Computed values

Compound	Space group	Theory	Cell parameter a [Å]	Lattice parameter c [Å]	Density [g/cc]	Average nearest-neighbor distance ⟨dNN⟩ [Å]	Shortest center-to-vertex distance in the Ni coordination polyhedron [Å]	Maximum distance from Ni to its first-shell neighbors [Å]
Hf3CoNi2Si3	No. 156	r2SCAN	3.938	10.81	9.109	2.435	2.412	3.206